[DFT (PBE)] ordered KTa₀.₅Nb₀.₅O₃ [P4/mmm, no. 123]: formation enthalpy = -2.66 eV per atom
[DFT (PBEsol)] Si3H [P-3m1] (remark: doubtful: it includes the strain energy of another functional's geometry): formation enthalpy = 0.04 eV per atom
[SevenNet-l3i5 (machine-learned potential)] ordered Ba₀.₅Sr₀.₅Hf₀.₅Ti₀.₅O₃ [F-43m, no. 216]: modulus of rigidity (Hill average) = 93.64 GPa, Hill-averaged Young's modulus = 235.6 GPa, maximum zone-centre vibrational frequency of the computational cell = 787.7 cm^-1, polycrystalline Poisson's ratio ν (Hill average) = 0.258, longitudinal wave speed cL in a polycrystal = 6.551 km s⁻¹, polycrystalline shear wave velocity = 3.741 km s⁻¹
[PBE+D3(BJ)] β-silicon nitride, nitrogen-site carbon (site 1 of 2), site fraction 1/16: largest atomic spin magnetic moment = 0.358 Bohr magnetons
[DFT (PBEsol)] TiMoRe₂ intermetallic [Fm-3m, no. 225], (110) face, 6.6 Å thin film (remark: doubtful: it includes the strain energy of another functional's geometry): surface formation energy = 3.57 J/m^2
[rev-vdW-DF2] Hf3TiN4 [Pm-3m], Zr substituting for Ti, 1 in 4 (remark: doubtful: it includes the strain energy of another functional's geometry): substitutional energy = -0.09 eV
[DFT (PBE)] α-cristobalite silica (001), 10.7 Å thin film: E_vac − E_VBM = 8.11 eV; vs measured: SiO2 (amorphous): ionisation energy 9.4 eV
[PET-OMat-S (machine-learned potential)] ordered Ta₀.₂₅Nb₀.₇₅P [C2, no. 5]: V/N = 16.1 Å³/atom
[DFT (PBEsol)] TiTa₃NbC₅ (titanium tantalum niobium carbide) [R3m, no. 160], tantalum-site lead (site 3 of 3), Pb doping level: 16.7%: lattice parameter a = 3.149 Å, unit-cell edge length c = 39.70 Å, mean distance between the dopant and its 6 nearest neighbours = 2.654 Å, volume change per atom = 5.408 %
[DFT (PBEsol)] Ni₂CuSn intermetallic [Ama2, no. 40], (100) face, 8.5 Å thin film: surface formation energy = 1.42 J/m^2
[DFT-LDA] Mg2CdZnO4 [P3m1]: calculated bandgap = 0.99 eV
[DFT (PBE)] C1 Ge2 Si3 [Cm, no. 8], silicon-site aluminum (site 2 of 6), site fraction 1/18: substitutional energy = -0.21 eV